Simulation summary

gadolinium platinum silicide GdPt$_{2}$Si$_{2}$ (P4/nmm, tetragonal) / PBE / magnetic moment 0.00 μ_B/atom